First-principles data

When InGa4N4Sb (R3m) is calculated with GGA-PBEsol, the crystallographic density D_x is 6.318 g cm⁻³, the mean NN distance is 2.043 Å, the unit-cell parameter a is 3.239 Å, the c lattice constant is 49.60 Å and the average nearest-neighbor distance at the 4-coordinate N site is 2.002 Å.